Relaxed structures from a DFT study of interstitial Li at the perfect basal screw dislocation in AlN (P63mc)

They can include metastable forms and reference structures, such as a clean host or a free molecule. Learned potentials proposed many of the starting structures, and made any amorphous part.

The defect in the dipole's cell (Al288LiN288, charge +1), relaxed in r2SCAN:
577
Lattice="16.2484 -14.9327 1.5532 16.1962 14.9327 -1.5536 0 0 12.4276" pbc="T T T"
N 22.732 7.17 -0.656
Al 10.13 7.76 -0.598
Al 20.937 7.768 -0.48
N 20.943 9.665 -0.456
N 20.936 4.701 -0.376
Al 11.942 5.284 -0.385
N 11.929 7.182 -0.436
N 17.333 7.177 -0.367
Al 15.539 7.76 -0.356
N 15.544 9.654 -0.354
Al 11.934 10.223 -0.439
Al 17.338 10.247 -0.353
N 15.541 4.69 -0.28
Al 17.333 5.283 -0.294
N 17.337 12.144 -0.282
Al 15.549 12.726 -0.251
N 11.927 2.196 -0.163
Al 20.906 2.804 -0.232
N 17.318 2.199 -0.123
Al 15.529 2.793 -0.133
N 15.556 -0.294 0.118
Al 17.339 0.301 0.092
N 20.951 -0.304 0.169
Al 11.958 0.294 0.159
Al 22.712 0.318 0.229
N 3.774 2.2 0.185
Al 29.062 2.778 0.184
Al 15.555 -2.191 0.265
N 25.398 2.184 0.329
N 11.963 -2.793 0.359
Al 20.952 -2.204 0.376
N 10.2 -0.303 0.353
Al 10.177 -2.187 0.504
Al 7.442 2.792 0.518
N 10.163 -5.266 0.626
Al 22.754 -4.676 0.62
N 22.747 -2.773 0.583
N 7.437 4.689 0.581
Al 25.442 5.288 0.617
N 26.383 -5.271 0.929
Al 6.538 -4.668 0.932
N 9.212 7.175 0.94
Al 23.643 7.771 0.874
N 6.527 -2.77 0.962
Al 23.653 2.79 1.039
N 23.663 4.683 0.972
Al 9.223 5.274 0.953
Al 26.404 -2.206 1.051
N 20.029 7.183 1.09
Al 12.841 7.758 1.127
N 12.845 9.65 1.117
Al 20.033 10.252 1.115
N 28.185 -2.818 1.217
Al 4.737 -2.198 1.175
N 26.436 -0.315 1.184
N 9.177 2.192 1.236
N 12.848 4.691 1.195
Al 20.024 5.29 1.177
N 14.635 7.174 1.196
Al 18.233 7.767 1.179
N 18.238 9.662 1.192
Al 14.64 10.239 1.198
Al 6.483 0.328 1.306
N 18.235 4.694 1.267
Al 14.64 5.279 1.258
N 14.639 12.137 1.28
Al 18.237 12.735 1.28
N 4.723 -0.301 1.376
Al 28.19 0.276 1.43
N 14.626 2.199 1.437
N 20 2.197 1.362
Al 12.838 2.796 1.376
Al 18.216 2.796 1.406
N 31.8 -0.306 1.456
Al 1.136 0.297 1.47
N 14.65 -12.75 1.671
Al 18.244 -12.136 1.702
N 12.872 -0.298 1.728
N 18.25 -0.296 1.668
Al 14.65 0.298 1.653
Al 20.031 0.306 1.675
N 28.148 2.179 1.723
N 18.253 -10.239 1.843
N 14.657 -2.786 1.835
Al 18.25 -2.195 1.831
Al 4.682 2.808 1.781
N 12.869 -10.261 1.914
Al 14.664 -9.655 1.856
Al 20.046 -9.641 1.929
N 14.653 -7.761 1.918
Al 18.25 -7.164 1.931
N 18.253 -5.269 1.919
Al 14.657 -4.679 1.918
N 20.043 -2.786 1.929
Al 12.866 -2.192 1.884
N 23.731 -0.296 1.932
Al 9.223 0.279 1.899
N 6.436 2.18 1.939
Al 26.373 2.797 1.895
N 20.045 -7.748 2.015
Al 12.863 -7.16 1.992
N 12.864 -5.272 2.002
Al 20.048 -4.683 1.991
N 9.239 -2.774 2.103
Al 23.675 -2.195 2.15
N 26.378 4.68 2.112
Al 6.503 5.271 2.124
N 9.242 -7.754 2.173
Al 23.666 -7.171 2.233
N 23.674 -5.266 2.197
Al 9.249 -4.672 2.195
N 7.457 -5.263 2.461
Al 25.467 -4.685 2.468
Al 7.458 -2.184 2.504
Al 22.726 5.274 2.536
N 22.73 7.171 2.452
Al 10.131 7.76 2.508
N 25.459 -2.78 2.555
N 10.155 4.688 2.554
Al 20.936 7.768 2.627
N 3.829 -2.785 2.729
N 7.503 -0.289 2.713
Al 25.444 0.264 2.747
N 22.658 2.174 2.713
N 20.932 4.702 2.731
Al 11.943 5.283 2.723
N 11.928 7.179 2.672
N 17.332 7.179 2.74
Al 15.537 7.763 2.749
N 20.943 9.665 2.651
Al 11.935 10.232 2.66
Al 29.097 -2.213 2.792
Al 10.152 2.801 2.778
N 15.54 4.69 2.827
Al 17.331 5.284 2.813
N 15.54 9.658 2.75
Al 17.335 10.249 2.753
N 17.331 12.146 2.823
Al 15.541 12.73 2.85
N 11.927 2.196 2.944
Al 20.9 2.805 2.876
N 2.034 -0.298 2.997
N 29.104 -0.314 2.953
Al 3.814 0.31 2.98
Al 30.884 0.286 3.019
N 17.316 2.198 2.982
Al 15.528 2.792 2.973
N 17.342 -12.737 3.231
Al 15.555 -12.146 3.248
N 15.556 -0.294 3.224
Al 17.34 0.3 3.195
N 20.943 -0.305 3.278
Al 11.958 0.294 3.266
Al 22.7 0.321 3.337
N 3.773 2.201 3.293
Al 29.062 2.788 3.296
N 15.559 -10.25 3.394
Al 17.353 -9.65 3.404
N 17.348 -2.784 3.392
Al 15.556 -2.192 3.371
N 25.397 2.177 3.419
N 20.953 -10.227 3.482
Al 11.969 -9.651 3.501
N 11.954 -7.758 3.55
N 17.348 -7.756 3.476
Al 15.555 -7.166 3.472
N 15.557 -5.273 3.471
Al 17.35 -4.68 3.464
N 11.963 -2.794 3.466
Al 20.949 -2.204 3.482
N 10.2 -0.303 3.46
Al 20.954 -7.168 3.586
N 20.96 -5.269 3.562
Al 11.96 -4.683 3.562
Al 10.177 -2.187 3.611
Al 7.442 2.793 3.626
Al 10.159 -7.161 3.71
N 10.164 -5.267 3.733
Al 22.752 -4.678 3.725
N 22.742 -2.776 3.69
N 7.438 4.69 3.689
Al 25.444 5.279 3.711
N 22.749 -7.761 3.761
N 26.385 -5.272 4.036
Al 6.538 -4.669 4.04
N 9.213 7.177 4.048
Al 23.644 7.77 3.979
N 6.527 -2.771 4.069
Al 23.657 2.788 4.137
N 23.662 4.682 4.078
Al 9.224 5.275 4.061
Al 26.398 -2.206 4.152
N 20.026 7.184 4.197
Al 12.839 7.762 4.232
N 12.843 9.657 4.222
Al 20.031 10.253 4.221
N 28.184 -2.807 4.311
Al 4.737 -2.198 4.282
N 26.423 -0.317 4.295
N 9.178 2.193 4.343
N 12.848 4.692 4.303
Al 20.02 5.292 4.283
N 14.634 7.177 4.303
Al 18.231 7.769 4.285
N 18.236 9.664 4.297
Al 14.639 10.241 4.303
Al 6.484 0.328 4.413
N 18.231 4.695 4.374
Al 14.64 5.28 4.365
N 14.637 12.139 4.386
Al 18.234 12.736 4.384
N 4.724 -0.301 4.484
Al 28.18 0.279 4.504
N 14.626 2.199 4.545
N 19.991 2.197 4.468
Al 12.838 2.796 4.484
Al 18.21 2.797 4.512
N 31.785 -0.303 4.552
Al 1.127 0.297 4.573
N 14.649 -12.746 4.783
Al 18.241 -12.137 4.81
N 12.873 -0.298 4.835
N 18.244 -0.297 4.775
Al 14.651 0.298 4.759
Al 20.022 0.306 4.78
N 28.141 2.18 4.838
N 14.658 -2.787 4.941
Al 18.247 -2.196 4.937
Al 4.683 2.808 4.887
N 12.869 -10.253 5.028
N 18.251 -10.239 4.951
Al 14.663 -9.655 4.964
Al 20.044 -9.642 5.036
N 14.654 -7.761 5.025
Al 18.249 -7.165 5.038
N 18.251 -5.27 5.026
Al 14.657 -4.682 5.024
N 20.038 -2.789 5.034
Al 12.867 -2.192 4.99
N 23.721 -0.3 5.043
Al 9.224 0.279 5.006
N 6.437 2.181 5.046
Al 26.366 2.8 4.971
N 20.043 -7.749 5.122
Al 12.862 -7.166 5.097
N 12.864 -5.276 5.108
Al 20.046 -4.685 5.097
N 9.239 -2.773 5.209
N 26.374 4.682 5.217
Al 6.503 5.273 5.231
N 9.242 -7.758 5.278
Al 23.666 -7.173 5.339
N 23.673 -5.268 5.303
Al 9.249 -4.671 5.301
Al 23.67 -2.199 5.254
N 7.457 -5.263 5.568
Al 25.466 -4.687 5.572
Al 7.458 -2.183 5.611
Al 22.721 5.276 5.638
N 22.729 7.172 5.558
Al 10.131 7.765 5.616
N 25.454 -2.783 5.66
N 10.155 4.69 5.661
Al 20.934 7.77 5.733
N 3.827 -2.784 5.835
N 7.504 -0.289 5.821
Al 25.433 0.268 5.837
N 22.641 2.167 5.813
N 20.929 4.702 5.837
Al 11.943 5.285 5.83
N 11.928 7.184 5.779
N 17.331 7.179 5.847
N 20.942 9.666 5.757
Al 11.936 10.236 5.766
Al 29.095 -2.218 5.885
Al 10.152 2.802 5.885
N 15.54 4.691 5.934
Al 17.331 5.284 5.92
Al 15.537 7.764 5.855
N 15.54 9.66 5.856
Al 17.335 10.25 5.859
N 17.331 12.147 5.929
N 29.101 -0.317 6.037
Al 20.889 2.806 5.979
Al 15.541 12.73 5.953
N 2.03 -0.298 6.1
Al 3.812 0.31 6.085
Al 30.882 0.287 6.118
N 11.927 2.196 6.051
N 17.316 2.198 6.091
Al 15.528 2.793 6.081
N 17.337 -12.738 6.34
N 15.555 -0.294 6.331
Al 17.338 0.3 6.303
Al 15.55 -12.146 6.355
N 20.93 -0.31 6.384
Al 11.958 0.295 6.373
Al 22.681 0.316 6.435
N 3.774 2.201 6.398
Al 29.046 2.781 6.411
N 15.557 -10.25 6.504
Al 17.351 -9.65 6.512
N 17.347 -2.785 6.499
Al 15.555 -2.192 6.478
N 25.372 2.187 6.499
N 20.954 -10.226 6.589
Al 11.966 -9.651 6.609
N 17.347 -7.756 6.584
Al 15.554 -7.166 6.579
N 15.556 -5.273 6.578
Al 17.349 -4.68 6.571
N 11.963 -2.793 6.572
Al 20.942 -2.208 6.587
N 10.2 -0.303 6.567
N 11.953 -7.758 6.659
Al 20.953 -7.169 6.693
N 20.957 -5.271 6.669
Al 11.961 -4.683 6.668
Al 10.178 -2.187 6.718
Al 7.443 2.794 6.732
Al 10.159 -7.158 6.812
N 10.165 -5.265 6.838
Al 22.748 -4.685 6.828
N 22.734 -2.786 6.792
N 7.438 4.691 6.795
Al 25.433 5.304 6.802
N 22.749 -7.758 6.869
N 26.384 -5.264 7.146
Al 6.537 -4.667 7.145
Al 23.639 7.776 7.085
N 6.526 -2.77 7.175
Al 26.392 -2.213 7.25
Al 23.629 2.793 7.227
N 23.658 4.684 7.18
Al 9.224 5.277 7.167
N 9.213 7.18 7.154
N 20.028 7.184 7.305
Al 12.84 7.765 7.339
N 12.843 9.663 7.329
Al 20.032 10.253 7.328
N 28.183 -2.796 7.417
Al 4.736 -2.197 7.388
N 26.405 -0.316 7.402
N 9.178 2.193 7.45
N 12.848 4.693 7.41
Al 20.023 5.292 7.392
N 14.634 7.179 7.409
Al 18.232 7.769 7.392
N 18.237 9.664 7.403
Al 14.642 10.241 7.41
Al 6.483 0.328 7.519
N 18.234 4.695 7.481
Al 14.64 5.281 7.472
N 14.641 12.14 7.493
Al 18.234 12.736 7.49
N 4.722 -0.3 7.59
Al 28.186 0.239 7.579
N 19.996 2.197 7.58
Al 12.838 2.797 7.591
Al 18.213 2.797 7.621
N 31.782 -0.302 7.654
Al 1.127 0.297 7.677
N 14.626 2.199 7.652
N 14.637 -12.746 7.896
Al 18.243 -12.136 7.914
N 12.873 -0.297 7.942
N 18.241 -0.297 7.883
Al 14.65 0.298 7.867
Al 20.018 0.306 7.89
N 14.658 -2.786 8.048
Al 18.246 -2.196 8.045
N 28.098 2.169 7.976
Al 4.683 2.808 7.994
Al 26.31 2.868 8.01
N 12.862 -10.261 8.143
N 18.252 -10.239 8.057
Al 14.659 -9.655 8.071
Al 20.045 -9.641 8.143
N 14.651 -7.761 8.132
Al 18.249 -7.164 8.145
N 18.251 -5.269 8.133
Al 14.657 -4.679 8.13
N 20.038 -2.788 8.144
Al 12.866 -2.192 8.097
N 23.672 -0.323 8.143
Al 9.223 0.279 8.112
N 20.043 -7.749 8.23
Al 12.861 -7.16 8.203
N 12.864 -5.272 8.215
Al 20.046 -4.685 8.205
N 6.437 2.181 8.152
N 9.239 -2.773 8.316
N 26.366 4.714 8.309
Al 6.503 5.274 8.338
N 9.238 -7.743 8.38
Al 23.666 -7.168 8.447
N 23.674 -5.26 8.412
Al 9.249 -4.671 8.408
Al 23.646 -2.223 8.359
N 7.455 -5.259 8.674
Al 25.466 -4.679 8.683
Al 7.457 -2.183 8.717
Al 22.728 5.275 8.749
N 22.732 7.172 8.665
Al 10.132 7.766 8.723
N 25.451 -2.762 8.773
N 10.156 4.69 8.767
Al 20.936 7.769 8.841
N 3.827 -2.784 8.941
N 7.503 -0.289 8.927
Al 25.336 0.154 8.924
N 22.666 2.171 8.926
N 20.936 4.701 8.945
Al 11.943 5.286 8.936
N 11.929 7.185 8.885
N 20.942 9.666 8.864
Al 11.94 10.238 8.877
Al 29.102 -2.219 8.994
Al 10.152 2.802 8.991
N 15.54 4.691 9.041
Al 17.332 5.284 9.028
N 17.333 7.178 8.954
Al 15.538 7.762 8.961
N 15.543 9.657 8.961
Al 17.337 10.249 8.966
N 17.333 12.146 9.036
Al 20.902 2.806 9.09
Al 15.544 12.727 9.064
N 2.028 -0.297 9.205
N 29.096 -0.308 9.157
Al 3.811 0.31 9.191
Al 30.889 0.289 9.223
N 11.927 2.196 9.158
N 17.317 2.199 9.199
Al 15.528 2.793 9.189
N 17.343 -12.738 9.443
N 15.555 -0.294 9.439
Al 17.338 0.301 9.412
Al 15.562 -12.141 9.454
N 20.927 -0.307 9.495
Al 11.958 0.294 9.48
N 3.774 2.201 9.505
Al 29.106 2.82 9.514
N 15.559 -10.247 9.608
Al 17.354 -9.648 9.617
N 17.347 -2.783 9.608
Al 15.555 -2.191 9.586
Al 22.672 0.323 9.557
Li 27.145 1.408 9.557
N 25.43 2.19 9.623
N 20.954 -10.226 9.696
Al 11.965 -9.636 9.713
N 17.348 -7.754 9.691
Al 15.555 -7.163 9.684
N 15.556 -5.271 9.685
Al 17.35 -4.679 9.678
N 11.963 -2.793 9.679
Al 20.941 -2.206 9.699
N 10.2 -0.303 9.673
N 11.954 -7.749 9.766
Al 20.953 -7.168 9.8
N 20.958 -5.269 9.777
Al 11.96 -4.682 9.775
Al 10.177 -2.187 9.824
Al 7.442 2.793 9.839
Al 10.157 -7.158 9.922
N 10.163 -5.265 9.946
Al 22.749 -4.681 9.944
N 22.735 -2.779 9.911
N 7.438 4.69 9.902
Al 25.443 5.289 9.923
N 22.75 -7.757 9.976
Al 23.643 7.773 10.194
N 26.388 -5.26 10.251
Al 6.537 -4.666 10.253
N 6.526 -2.769 10.283
Al 23.664 2.786 10.349
N 23.669 4.679 10.289
Al 9.224 5.275 10.273
N 9.214 7.177 10.259
Al 26.408 -2.201 10.367
N 20.029 7.183 10.411
Al 12.84 7.763 10.446
N 12.846 9.661 10.436
Al 20.033 10.252 10.436
N 28.198 -2.787 10.534
Al 4.736 -2.197 10.495
N 26.466 -0.284 10.485
N 12.848 4.693 10.516
Al 20.025 5.291 10.499
N 14.635 7.178 10.517
Al 18.233 7.767 10.499
N 18.237 9.662 10.511
Al 14.649 10.23 10.52
Al 6.483 0.328 10.626
N 9.177 2.193 10.557
N 18.235 4.694 10.588
Al 14.64 5.281 10.579
N 14.658 12.124 10.605
Al 18.235 12.735 10.599
N 4.722 -0.3 10.696
N 20 2.198 10.685
Al 12.838 2.796 10.697
Al 18.216 2.797 10.728
N 31.783 -0.303 10.764
Al 28.288 0.131 10.823
Al 1.13 0.295 10.785
N 14.626 2.199 10.759
N 14.661 -12.743 10.993
Al 18.244 -12.136 11.021
N 12.872 -0.298 11.049
N 18.244 -0.296 10.992
Al 14.65 0.299 10.974
Al 20.021 0.307 11.002
N 28.136 2.133 11.027
Al 4.683 2.808 11.101
N 12.87 -10.242 11.244
N 18.253 -10.239 11.163
Al 14.67 -9.644 11.178
Al 20.046 -9.641 11.25
N 14.654 -7.755 11.239
N 18.251 -5.269 11.241
Al 14.658 -4.679 11.238
N 14.658 -2.785 11.156
Al 12.866 -2.192 11.204
Al 18.246 -2.195 11.154
N 23.749 -0.293 11.239
Al 9.223 0.279 11.219
N 20.044 -7.748 11.337
Al 12.863 -7.157 11.31
Al 18.249 -7.163 11.252
N 12.864 -5.27 11.322
Al 20.046 -4.684 11.313
N 20.038 -2.787 11.254
N 6.436 2.18 11.259
Al 26.354 2.847 11.273
N 9.239 -2.773 11.423
N 26.38 4.704 11.436
Al 6.503 5.272 11.444
N 9.242 -7.753 11.493
N 23.678 -5.262 11.519
Al 9.249 -4.67 11.516
Al 23.678 -2.197 11.468
Al 23.667 -7.169 11.554
N 7.456 -5.261 11.781
Al 25.47 -4.68 11.789
Al 7.457 -2.183 11.825
N 25.468 -2.769 11.872
N 10.155 4.689 11.874
Al 22.729 5.273 11.856
N 3.828 -2.785 12.049
N 7.503 -0.289 12.034
N 22.668 2.172 12.031
Al 29.12 -2.26 12.139
Al 25.459 0.274 12.073
Al 10.152 2.802 12.098
N 29.152 -0.36 12.335
N 2.03 -0.298 12.313
Al 3.812 0.309 12.299
Al 30.915 0.283 12.353
N 17.345 -12.739 12.551
Al 15.565 -12.144 12.569
N 15.561 -10.249 12.714
Al 17.355 -9.648 12.725
N 17.347 -2.783 12.715
N 20.954 -10.227 12.803
Al 11.974 -9.632 12.826
N 17.348 -7.754 12.797
Al 15.556 -7.163 12.794
N 15.556 -5.27 12.793
Al 17.35 -4.679 12.786
N 11.955 -7.748 12.872
Al 20.955 -7.167 12.907
N 20.962 -5.267 12.883
Al 11.96 -4.682 12.883
Al 10.157 -7.158 13.031
N 22.75 -7.759 13.082
